compound	case	theory	remark	result
orthorhombic (Pca2_1) Hf0.5Zr0.5O2(111) ferroelectric capacitor with Ru(0001) electrodes at zero bias	10 cation planes thick, ordered alloy, hcp Ru strained to fit the film, abrupt single-domain model, polarization counted from cubic fluorite, planes counted from the interface that the polarization points away from	r2SCAN+rVV10	not checked against measurements	layer-resolved density of states at EF for cation layer 1 0.091 per eV per cation; layer-resolved density of states at EF for cation layer 2 0.0054 per eV per cation; layer-resolved density of states at EF for cation layer 3 0.00025 per eV per cation; layer-resolved density of states at EF for cation layer 4 1.7e-05 per eV per cation; layer-resolved density of states at EF for cation layer 5 9.3e-07 per eV per cation; layer-resolved density of states at EF for cation layer 6 8.4e-07 per eV per cation
adsorbed HfF4 on bare Co(0001)	coverage 1.19 per nm², intact	r2SCAN+rVV10	this method missed its lab check	adsorbate binding energy Eb (more negative = stronger binding) -0.91 eV